Calculated properties

## lone magnesium atom on a free-standing one-layer 1T-SnS2 membrane with two S vacancies, one in each face and as near each other as possible
HSE06+rVV10 on r2SCAN+rVV10 geometries results
remark: the same calculation in r2SCAN+rVV10 missed its lab check; a lower state that displaces an atom of the sheet isn't counted
binding energy at the most stable site, relative to the free atom (positive = bound): 2.38 eV
ΔE_min (ref. adatom on pristine sheet): -0.21 eV

## tetragonal Ta4N5 in No. 87, C trapped at a vacancy of N, ground-state N site, CN of C = 5 Ta, including the cost of creating the vacancy, C delivered from CH4 with H2 evolved, N to its elemental state
r2SCAN+rVV10 on rescaled r2SCAN geometries results
remark: not checked against measurements
E_sol (no ZPE): 2.62 eV
E_sol incl. r2SCAN ZPE: 2.08 eV

## monoclinic HfO2 in P21/c, W on Hf's site next to a vacancy of O, charge 0, spin 1, on the O site with 4 Hf at a mean 2.20 Å, about C1 symmetry, nucleus: Hf with 7 O at 2.04 to 2.25 Å, 3.4 Å from the atom with the most spin
r2SCAN on HSE06 geometries results
remark: hardly checked against measurements for such a metal; the isotropic part lacks core polarization
A_iso(¹⁷⁷Hf): 11.3 MHz
axial part (A∥ − A_iso)/2 of the ¹⁷⁷Hf hyperfine tensor: 0.27 MHz

## cubic ScAl in No. 221, dissolved V, chemical potentials bounded by the elemental phases or spontaneous vacancy formation, competing compounds not considered
RPBE on r2SCAN geometries results
remark: the same calculation in r2SCAN missed its lab check; this route is in doubt
equilibrium activation energy for diffusion by the Sc vacancy mechanism, relative to its most stable site (Sc-rich limit): 3.76 eV
activation energy for Al-vacancy-mediated diffusion at equilibrium under Sc-rich conditions, referenced to the most stable site: 2.98 eV
activation energy for Sc-vacancy-mediated diffusion at equilibrium under Al-rich conditions, referenced to the most stable site: 1.34 eV
equilibrium activation energy for diffusion by the Al vacancy mechanism, relative to its most stable site (Al-rich limit): 4.02 eV

## gas-phase oxidative addition RhCp + PH3 → RhH(PH2)Cp
ωB97X-D3(BJ) results
ΔS_r(T = 298 K, P = 1 bar): -148.5 J/(mol K)
change in zero-point energy on reaction: 8.9 kJ mol⁻¹

## a-InGaZnO4 with 6.9 surface OH sites per nm², band of the rock of SiH3 bonded to O (mixed with the skeletal bend at SiH3 bonded to O; 2 modes per cell) at the reacting site after the step O-H* + SiH3(NiPr2) → O-SiH3* + HNiPr2, lateral cell size 1.2 nm²
r2SCAN+rVV10 results
remark: such values missed their lab check in r2SCAN+rVV10; one small patch, and a learned potential made the glass; the product may have lower forms
ω_harm (intensity-weighted mean): 731 cm^-1
harmonic frequency with H replaced by D: 565 cm^-1

## reaction CH3OH* + O* → CH3O* + OH* on Ru(0001) precovered with 5.9 O per nm², simulation cell of 1.02 nm² in the surface plane
harmonic transition-state theory on rev-vdW-DF2 results
remark: this method missed its lab check on clean surfaces' barriers
log₁₀(k_1/s⁻¹), forward step, per site with θ = 1 for each adsorbed reactant, T = 200 °C: 10.2
log₁₀(k_1/s⁻¹), forward step, per site with θ = 1 for each adsorbed reactant, T = 300 °C: 10.7
log₁₀(k_1/s⁻¹), forward step, per site with θ = 1 for each adsorbed reactant, T = 400 °C: 11.0
log₁₀(k_−1/s⁻¹), reverse step, per site with θ = 1 for each reacting adsorbate, T = 300 °C: 12.7

## Cl loss from WO2Cl2* to form WO2Cl* and Cl* on the Si-terminated (112) facet of tetragonal-phase WSi2 already carrying 14.5 Si adatoms per nm², simulation cell of 1.24 nm² in the surface plane
optB88-vdW//rev-vdW-DF2 results
remark: the same calculation in rev-vdW-DF2 missed its lab check on clean surfaces' barriers; the search may have missed a lower arrangement of the layer
apparent activation barrier, referenced to the gas-phase reactant: -1.94 eV
ΔE_TS relative to the clean surface (gas-phase reference for both): 0.29 eV

## sinoite (Si2N2O), migration of the C_N–Vac_N pair, path: the lowest for long-range travel along one line, charge 0
DFT-PBEsol results
remark: a rival form or path lies close; not checked against measurements
migration volume (positive if pressure raises the barrier): 5.7 Å3
rate of change of the diffusion barrier with equibiaxial tensile strain in the (001) plane: -103 meV/%
strain derivative of the migration barrier for uniaxial stress along [100] (tensile strain positive): -63 meV/%

## interstitial C at the Σ5 (310)[001] symmetric tilt grain boundary in θ-CuAl2, 1.1 solute atoms/nm²
RPBE results
remark: not checked against measurements; may include another fault beside the boundary
segregation energy at the most favourable site relative to the corresponding bulk CuAl2 site, negative if bound: -0.24 eV

## non-crystalline In-Zn oxide of metal composition In:Zn = 1:3, O atom (bonded to 3 In and 1 Zn; 3.70 Å from the defect) at an O vacancy (charge 0; the missing O was bonded to 2 In and 2 Zn; nearest metals In at 1.5 Å, In at 2.0 Å, Zn at 2.5 Å, Zn at 2.9 Å and Zn at 3.0 Å)
HSE06 on r2SCAN geometries results
remark: such values missed their lab check; a learned potential made the glass; includes a lasting rearrangement of the glass
C_Q (e²qQ/h) of ¹⁷O: 4.34 MHz

## a single Pd adatom at an A step (with a square microfacet) of Ag(111)
transition-state theory on r2SCAN+rVV10 results
remark: this method missed its lab check on barriers; the prefactor is assumed, and may be tenfold off
exchange-mediated step-descent rate per path, 25 °C: 3.1e+09 s⁻¹
exchange-mediated step-descent rate per path, 100 °C: 1.1e+10 s⁻¹
exchange-mediated step-descent rate per path, 250 °C: 4.9e+10 s⁻¹

## amorphous In-Ga oxide (In:Ga = 1:5), O atom (bonded to 3 Ga; 2.82 Å from the defect) at an O vacancy holding one H (charge -1; as H on metal; the missing O was bonded to 3 Ga; nearest metals Ga at 1.8 Å, Ga at 1.8 Å, Ga at 2.6 Å, Ga at 3.4 Å and Ga at 3.5 Å)
HSE06 on r2SCAN geometries results
remark: such values missed their lab check; a learned potential made the glass; metals trap two of the electrons, and in HSE06 such forms are almost never as stable as charge +1; includes a lasting rearrangement of the glass
C_Q (e²qQ/h) of ¹⁷O: 5.69 MHz

## alpha-Al2O3 in R-3c, Cr on Al's site, charge -2, spin 5/2, about C3 symmetry, nucleus: Al with 6 O at 1.78 to 2.00 Å, 3.85 Å from the atom with the most spin, mean of 3 alike
PBEsol on HSE06 geometries results
²⁷Al quadrupolar coupling constant: -5.84 MHz
spin density integrated over the atom's Voronoi cell: 0.003 electrons

## orthorhombic (Pca2_1) Hf0.5Zr0.5O2(001) ferroelectric capacitor with Mo(110) electrodes at zero bias, 8 cation planes thick, ordered alloy, bcc Mo strained to fit the film, abrupt single-domain model, polarization counted from cubic fluorite, with Al in place of the metal of the electrode's first plane at its top interface, polarized away from the top interface, planes counted from the interface that the polarization points away from
r2SCAN+rVV10 results
remark: not checked against measurements; an electrode reconstructed
local cation–anion polar displacement normal to the interface at cation plane 2: 0.28 Å
local cation–anion polar displacement normal to the interface at cation plane 3: 0.29 Å
local cation–anion polar displacement normal to the interface at cation plane 4: 0.30 Å
local cation–anion polar displacement normal to the interface at cation plane 5: 0.30 Å
local cation–anion polar displacement normal to the interface at cation plane 6: 0.30 Å
local cation–anion polar displacement normal to the interface at cation plane 7: 0.29 Å

## aqueous cleavage of the Si-O bond of Si(OH)F2-OH by F⁻ with NH4⁺, extra explicit H2O: 3, etchant: 1 mol/L, preassociated, mechanism: associative, path: alternative to lowest found
PBE0-D3(BJ)/SMD//B3LYP-D4 results
remark: this method missed its lab check
Gibbs free energy barrier at 25 °C (largest rise from the reactants or any preceding minimum): 60.7 kJ mol⁻¹

## non-crystalline In-Ga oxide of metal composition In:Ga = 3:1, Ga atom (bonded to 4 O and 1 H; to 4 O without the defect; 2.09 Å from the defect) at interstitial H (charge -1; as H on metal; nearest metals In at 1.8 Å, Ga at 2.1 Å, In at 2.7 Å, In at 2.9 Å and In at 3.3 Å)
HSE06 on r2SCAN geometries results
remark: such values missed their lab check; a learned potential made the glass; usually not the lowest form at this charge
⁷¹Ga quadrupolar coupling constant C_Q: 16.7 MHz

## monoclinic Ga2O3, Pd replacing Ga (Pd_Ga), Ga site, CN = 6 (O), d_avg = 2.00 Å, M = 1 μB (q = 0), 2 μB (q = -1)
DFT-HSE06 results
remark: such energies were too low in their lab check
vertical electron photoionization energy of the defect in charge state -1: 2.29 eV

## wurtzite AlN in P63mc, Ti on Al's site next to Zn on Al's site, charge -1, spin 1/2, about Cs symmetry, nucleus: Ti with 4 N at 1.90 to 2.10 Å, part of the defect and with the most spin
DD-PBE0 on HSE06 geometries results
remark: transition-metal guests' couplings missed their lab check; much of the isotropic part may be the PAW potential's error; the orbital term is left out, and may be large
⁴⁷Ti Fermi contact term a_iso: 38.4 MHz

## amorphous In-Ga oxide (In:Ga = 2:1), O atom (neighbours Ga at 1.93 Å (which has 4 O), In at 2.11 Å (5 O), In at 2.28 Å (6 O), In at 2.44 Å (6 O)), defect-free, quenched sample 6, 1 eV broadening, energy scale calibrated to ZnO's measured peak
LAK with a full core hole on r2SCAN geometries results
remark: such values missed their lab check; a learned potential made the glass
onset energy of the oxygen K-edge NEXAFS spectrum at the 0.25 Mb level: 531.96 eV
centre of gravity of the oxygen K-edge X-ray absorption spectrum over 528–548 eV: 538.36 eV
O K-edge XAS peak position (1st of 2 peaks): 533.5 eV
O K-edge absorption peak energy (2nd of 2 peaks): 539.3 eV

## hydroxylated (111) surface of MgO bearing 13.1 bridging OH groups per nm², following replacement of 1.1 of these groups per nm² with fluorine, lateral cell area of 0.92 nm²
HSE06//r2SCAN+rVV10 results
vacuum-referenced VBM of the slab's upper half: -4.81 eV
conduction band edge of the slab's upper half on the absolute (vacuum) scale: -0.64 eV

## 4-atom Mn cluster on the Al(111) surface, without surface reaction
RPBE results
remark: the same calculation in r2SCAN+rVV10 missed its lab check
E_upright/heaped − E_flat: 0.58 eV

## one Cl atom on suspended monolayer hexagonal BN with a single B vacancy, its 3 rim atoms substituted with O, at the penetration transition state
r2SCAN+rVV10 results
remark: bonds of the sheet break open
separation from the middle plane of the host sheet: 0.13 Å
atoms-in-molecules (Bader) charge of the chlorine atom: -0.70 e
local magnetic moment of Cl (PAW sphere): 0.00 Bohr magnetons
closest Cl···B contact distance between guest and sheet: 1.73 Å
maximum atomic displacement in the sheet: 2.89 Å
membrane deformation energy: 7.05 eV

## thermal ALD of Cu on Cu(111) from Cu(P(CH3)3)(acac), then O3, then H2, doses: 10 Pa for 2 s then 100 Pa for 10 s then 100 Pa for 10 s, with 5 s purges, acac: acetylacetonate
a mean-field microkinetic model on r2SCAN+rVV10//rev-vdW-DF2 (worse than guessing on published processes) results
remark: this model missed its lab check; the model has no sink for the precursor's carbon, so any that stays limits growth; saturation is unsure, as dense layers rebuild the surface; unlimited, CVD-like growth from an endless supply of gas
net Cu atom uptake per ALD cycle at 100 °C: 310 atoms/nm²

## C at a subsurface interstitial site of Sc-terminated ScSi(010), a, b, c with c < a < b, 1.7 atoms of C per nm², most favourable site in the first 2.15 Å under the surface
r2SCAN+rVV10 on rescaled rev-vdW-DF2 geometries results
remark: the same calculation in rev-vdW-DF2 missed its lab check on pure metals; a host atom moved far off its site
energy change on absorbing C from CH4(g) and releasing 2 H2(g) (negative if energetically favourable): 2.12 eV
energy difference ΔE with respect to C at the surface adsorption site: -0.55 eV

## aqueous [CuI2(H2O)3] complex, square pyramid, multiplicity 2
B3LYP-D4/C-PCM with no outer waters results
bond distance d(O–H) for the H with the most positive atomic charge: 0.972 Å
vibrational zero-point energy: 194.3 kJ mol⁻¹
number of atoms directly bonded to the copper atom: 5

## β-ZrF4(100) with one extra ZrF4 unit, reaction Zr* + 4 F* + 4 H2O(g) → Zr(OH)4(g) + 4 HF(g) at the added Zr atom (originally bonded to 6 F), lateral cell area of 1.54 nm²
r2SCAN+rVV10 results
remark: this method missed its lab check on which materials etch
energy of the overall reaction per atom removed: 4.42 eV

## α-quartz GeO2, H–H defect pair (H_i–H_i), charge state +1, total spin 1/2, approximate point group C1
DD-PBE0 on HSE06 geometries results
remark: this charge is never the stable one
integrated spin density summed over all Ge sites: 0.51 electrons
integrated spin density summed over all H sites: 0.02 electrons
integrated spin density summed over all O sites: 0.47 electrons

## clean GaAs(111)A-2×2, reaction GaCl(g) → GaCl* (adsorption of a growth species), 1.66 nm² cell
RPBE//r2SCAN+rVV10 results
remark: not checked against measurements
ΔE_ads (negative when energetically favorable): 1.20 eV

## amorphous In-Ga-Zn-O (In:Ga:Zn = 1:4:1), O atom (neighbours Ga at 1.90 Å (which has 6 O), Ga at 2.00 Å (6 O), In at 2.14 Å (5 O)), undefected host, quenched structure no. 2, broadening width 1 eV, energies corrected to reproduce the experimental peak in ZnO
LAK with a full core hole on r2SCAN geometries results
remark: not checked against measurements; a learned potential made the glass
O K-edge σ_abs at peak 1 of 3: 0.95 Mb
O K-edge absorption cross section at the 2nd of 3 peaks: 1.01 Mb
photoabsorption cross-section σ at the 3rd of 3 O K-edge peaks: 0.38 Mb

## AgInP2Se6 (monolayer, CuInP2S6-type), P↓, relaxed from a polar initial configuration
r2SCAN+rVV10 results
remark: it has no polar well
lattice parameter: 6.490 Å

## transition state of the gas-phase ligand exchange Pt(CH3)2(cod) + TiCl4 → Pt(CH3)(cod)Cl + Ti(CH3)Cl3, singlet path; cod: 1,5-cyclooctadiene
ωB97X-D3(BJ) results
breaking Pt–C bond length: 2.44 Å
Pt-C Mayer bond order (breaking bond): 0.27
breaking Ti–Cl bond length: 2.37 Å
Ti-Cl Mayer bond order (breaking bond): 0.76
interatomic distance R(Pt-Cl) of the incipient bond: 2.47 Å
Mayer bond order of the forming Pt-Cl bond: 0.38